crystal	case	method	remark	¹⁷O quadrupolar coupling constant C_Q [MHz]
low-density amorphous InGaZnO₄ (5.53 g/cm³)	O atom (bonded to 1 In, 1 Ga and 1 Zn; 3.40 Å from the defect) at interstitial H (charge -1; as a hydroxyl; nearest metals In at 2.6 Å, In at 2.7 Å, In at 2.9 Å, Ga at 3.1 Å and In at 3.3 Å)	LAK on r2SCAN geometries	such values missed their lab check; a learned potential made the glass; metals trap two of the electrons, and in HSE06 such forms are almost never as stable as charge +1	-4.87